Simulation summary

- a-InGaO (In:Ga = 3:1), In atom (neighbours O at 2.11, 2.16, 2.16, 2.20, 2.20 and 2.24 Å; nearest metal In at 3.17 Å; 2.71 Å from the defect) at interstitial H (charge +1; as a hydroxyl; nearest metals In at 2.5 Å, In at 2.7 Å, In at 2.9 Å, In at 3.0 Å and In at 3.1 Å): HSE06 on r2SCAN geometries (remark: such values missed their lab check, which had only other elements; a learned potential made the glass) QCC C_Q for In-115 -156 MHz, η (EFG) 0.58
- amorphous In-Ga-Zn oxide (In:Ga:Zn = 2:3:1), In atom (bonded to 6 O at 2.09 to 2.49 Å), defect-free, quenched sample 7: r²SCAN (remark: such values missed their lab check, which had only other elements; a learned potential made the glass) QCC C_Q for In-115 241 MHz, η (EFG) 0.79
- a-InGaO (In:Ga = 1:1), In atom (bonded to 6 O at 2.08 to 2.38 Å), defect-free, quenched sample 8: HSE06 on r2SCAN geometries (remark: such values missed their lab check, which had only other elements; a learned potential made the glass) QCC C_Q for In-115 297 MHz
- amorphous indium gallium zinc oxide with an atomic ratio of In:Ga:Zn = 3:1:1, In atom (bonded to 5 O and 1 H; to 5 O without the defect; 2.29 Å from the defect) at interstitial H (charge -1; as H on metal; nearest metals Zn at 1.6 Å, In at 1.9 Å, In at 2.3 Å, Zn at 3.0 Å and Zn at 3.5 Å): HSE06 on r2SCAN geometries (remark: such values missed their lab check, which had only other elements; a learned potential made the glass; usually not the lowest form at this charge) QCC C_Q for In-115 -192 MHz
- amorphous indium gallium zinc oxide with an atomic ratio of In:Ga:Zn = 3:2:1, In atom (bonded to 5 O at 2.06 to 2.16 Å), defect-free, quenched sample 6: r²SCAN (remark: such values missed their lab check, which had only other elements; a learned potential made the glass) QCC C_Q for In-115 166 MHz, η (EFG) 0.79
- amorphous In-Ga-Zn oxide (In:Ga:Zn = 4:1:1), In atom (bonded to 6 O; 3.27 Å from the defect) at interstitial H (charge -1; as H on metal; nearest metals Ga at 1.6 Å, In at 2.0 Å, In at 3.1 Å, In at 3.3 Å and In at 3.4 Å): LAK on r2SCAN geometries (remark: such values missed their lab check, which had only other elements; a learned potential made the glass; usually not the lowest form at this charge; includes a lasting rearrangement of the glass) QCC C_Q for In-115 -138 MHz
- amorphous In-Ga-Zn oxide (In:Ga:Zn = 2:1:3), In atom (bonded to 6 O; 3.86 Å from the defect) at interstitial H (charge -1; as a hydroxyl; nearest metals In at 2.5 Å, In at 2.5 Å, Zn at 2.9 Å, In at 2.9 Å and Zn at 3.0 Å): r²SCAN (remark: such values missed their lab check, which had only other elements; a learned potential made the glass; metals trap two of the electrons, and in HSE06 such forms are almost never as stable as charge +1; includes a lasting rearrangement of the glass) QCC C_Q for In-115 143 MHz, η (EFG) 0.36
- amorphous In-Ga oxide (In:Ga = 2:1), In atom (bonded to 6 O; 3.60 Å from the defect) at an O vacancy with one H 4.3 Å away (charge -1; as H on metal; the missing O was bonded to 2 In and 1 Ga; the metals nearest to the vacant site are In at 1.8 Å, In at 2.0 Å, In at 2.2 Å, In at 2.3 Å and In at 3.8 Å): r²SCAN (remark: such values missed their lab check, which had only other elements; a learned potential made the glass; it may ionize in a larger cell; metals trap two of the electrons, and in HSE06 such forms are almost never as stable as charge +1) QCC C_Q for In-115 -44 MHz, η (EFG) 0.15
- a-InZnO (In:Zn = 5:1), In atom (bonded to 5 O and 1 H; to 6 O without the defect; 2.05 Å from the defect) at an O vacancy holding one H (charge +1; as H on metal; the missing O was bonded to 3 In; nearest metals In at 2.0 Å, In at 2.0 Å, In at 2.2 Å, Zn at 3.3 Å and In at 3.6 Å): LAK on r2SCAN geometries (remark: such values missed their lab check, which had only other elements; a learned potential made the glass) QCC C_Q for In-115 -139 MHz
- a-InGaZnO<sub>4</sub> (low density, 5.24 g/cc), In atom (with a share of the trapped electrons; neighbours O at 2.10, 2.20, 2.25 and 2.63 Å; nearest metal In at 2.83 Å; 4.36 Å from the defect) at interstitial H (charge -1; as a hydroxyl; nearest metals Zn at 2.5 Å, Zn at 2.6 Å, In at 2.8 Å, Ga at 2.9 Å and Zn at 3.1 Å): LAK on r2SCAN geometries (remark: such values missed their lab check, which had only other elements; a learned potential made the glass; the structure isn't a minimum in HSE06; metals trap two of the electrons, and in HSE06 such forms are almost never as stable as charge +1) QCC C_Q for In-115 -373 MHz, η (EFG) 0.72
- amorphous indium gallium zinc oxide with an atomic ratio of In:Ga:Zn = 10:1:1, In atom (bonded to 6 O; 3.92 Å from the defect) at interstitial H (charge -1; as H on metal; nearest metals Zn at 1.9 Å, Ga at 2.0 Å, In at 2.1 Å, In at 3.1 Å and In at 3.1 Å): LAK on r2SCAN geometries (remark: such values missed their lab check, which had only other elements; a learned potential made the glass; usually not the lowest form at this charge) QCC C_Q for In-115 -149 MHz
- amorphous In-Ga oxide (In:Ga = 1:2), In atom (bonded to 5 O; 2.94 Å from the defect) at an O vacancy (charge +2; the missing O was bonded to 2 In and 1 Ga; nearest metals In at 2.1 Å, Ga at 2.2 Å, In at 2.5 Å, In at 2.9 Å and In at 3.1 Å): LAK on r2SCAN geometries (remark: such values missed their lab check, which had only other elements; a learned potential made the glass; includes a lasting rearrangement of the glass) QCC C_Q for In-115 140 MHz
- amorphous In-Zn oxide (In:Zn = 2:1), In atom (neighbours O at 2.06, 2.07, 2.18 and 2.23 Å; H at 1.83 Å; nearest metal Zn at 3.22 Å; 1.83 Å from the defect) at an O vacancy holding one H (charge -1; as H on metal; the missing O was bonded to 3 In; nearest metals In at 1.8 Å, In at 2.0 Å, In at 3.0 Å, In at 3.5 Å and Zn at 3.5 Å): HSE06 on r2SCAN geometries (remark: such values missed their lab check, which had only other elements; a learned potential made the glass; it may ionize in a larger cell; metals trap two of the electrons, and in HSE06 such forms are almost never as stable as charge +1; includes a lasting rearrangement of the glass) QCC C_Q for In-115 -183 MHz, η (EFG) 0.34